Calculated properties

| Compound | Space group | Method | Result |
|---|---|---|---|
| Mg(HSeO3)2·4H2O | C2/c, monoclinic | r2SCAN+rVV10 | dNN(H–O) 0.98 Å; dNN(Se–O) 1.67 Å; dNN(Mg–O) 2.01 Å |
| Ba2GaAsN | P21/m | r2SCAN+rVV10 | dNN(Ga–N) 1.88 Å; dNN(Ga–As) 2.49 Å; dNN(Ba–N) 2.64 Å |
| C33H34BLiN2O6 | P1, triclinic | r2SCAN+rVV10 | dNN(C–H) 1.08 Å; dNN(C–O) 1.23 Å; dNN(C–N) 1.33 Å; smallest carbon–carbon separation d_min 1.38 Å; dNN(B–O) 1.46 Å; dNN(Li–O) 1.90 Å |
| Rh12MnCr3 | P4/mmm, tetragonal | r2SCAN | dNN(Cr–Rh) 2.66 Å; smallest rhodium–rhodium separation d_min 2.67 Å; dNN(Mn–Rh) 2.68 Å |